r2SCAN gives the (211) surface of MnFe8 (space group I4/mmm) a work function of 4.28 eV.
perturbation theory (r2SCAN) predicts that MgSSeZn (space group #156) has an electronic permittivity, as AMSET was given it of 4.9.
PBEsol+DMFT at 600 K with no U on the anions predicts that FeO10P2Ti2 (space group #14) has a photon energy at which an insulator's absorption reaches 5 per μm by DMFT of 2.7 eV, an absorption coefficient at 633 nm by DMFT of 2.0 per μm, a reflectance at 633 nm by DMFT of 14 %, a gap of the paramagnet in DMFT's optics of 1.5 eV and a solar absorptance of an insulator's 200 nm film by DMFT of 25 %.
HSE06 predicts that AsFeTe (space group #14) (temperature: 300) has a lattice thermal conductivity in its best direction at 300 K by the Boltzmann equation in HSE06 of 24.92 W/(m K), a mean lattice thermal conductivity with one isotope of each element at 300 K by the Boltzmann equation in HSE06 of 23.29 W/(m K), a share of the heat-carrying phonons' scattering that is by four-phonon collisions at 300 K by the Boltzmann equation in HSE06 of 1.7 %, a free path beyond which half of the heat is carried at 300 K by the Boltzmann equation in HSE06 of 114.0 nm, a lattice thermal conductivity along a at 300 K by the Boltzmann equation in HSE06 of 21.73 W/(m K) and a lattice thermal conductivity along b at 300 K by the Boltzmann equation in HSE06 of 22.37 W/(m K).